Simulation summary

orthorhombic La2ScSn2 (space group #71) was studied in DFT-LDA, where its density of states within about 0.2 eV of the Fermi level equals 0.918 states/eV per atom.

tetragonal MoSbBi (space group #139) (biaxially strained by +1% in the (001) plane) was studied in N12, where its density of states within about 0.2 eV of the Fermi level equals 0.582 states/eV per atom.